First-principles data

* tetragonal Ga₄SnSb₂Te [I-42m, #121], neutral V_{Sn} defect, tin-rich environment: r²SCAN+rVV10 (remark: ends as Ga on Sn's site beside a vacancy of Ga) formation energy E_f 1.74 eV
* rhombohedral BaNi₂(PO₄)₂ [R-3, #148], neutral V_{Ni} defect, nickel-rich environment: r²SCAN+U formation energy E_f 5.12 eV
* Sr3ZnCoO6 [C2/c], neutral Zn vacancy, Zn-rich: r²SCAN+U formation energy E_f 5.08 eV
* hexagonal ordered W₀.₇₅Mo₀.₂₅Se₂ [P-6m2, #187], neutral V_{Se} defect, Wyck. 2h, x/a = 1/3, y/b = 2/3, z/c = 0.44, Se-rich chemical potentials: r²SCAN+rVV10 formation energy E_f 3.05 eV
* wurtzite-derived Zn₃MoN₄, neutral V_{Mo} defect, molybdenum-rich environment: DFT (r2SCAN) formation energy E_f 7.19 eV
* rhombohedral molybdenum sesquioxide [R-3c, #167], neutral V_{O} defect, oxygen-rich environment: r²SCAN+U formation energy E_f 5.31 eV
* orthorhombic CaNiGe₂ [Cmcm, #63], neutral V_{Ca} defect, calcium-rich environment: DFT (r2SCAN) formation energy E_f 3.51 eV
* LaRh3Si2 [Imma], neutral La vacancy, La-rich: DFT (r2SCAN) formation energy E_f 3.80 eV